Calculated properties

We ran TASK on an N vacancy with added F near the Si3N4/Si(001) interface (0.3 Å into the amorphous Si3N4 from interface 1) (remark: one site in one model; shallow levels aren't counted; the defect moves or rebonds away from this site; includes a wider rearrangement of the stack; its depth differs with its charge) and found that its stable charge state at the Si VBM is 2 e and its equilibrium charge state at E_F = E_C in Si is 0.00 e.